First-principles data

O vacancy near the amorphous Al₂O₃/amorphous InGa₃Zn₂O₈ interface, 0.7 Å into the amorphous Al2O3 from interface 1, total charge 0, reaction: the O vacancy + H2 → 2 H on its cations by HISS (remark: one path at one site in one model; not checked against measurements) → activation energy of the reverse reaction 2.37 eV
B2 HfOs, r2SCAN-relaxed structure by r2SCAN meta-GGA → product of bulk resistivity and electron mean free path, ρ₀λ, for constant mean free path 27.8 ×10⁻¹⁶ Ω m²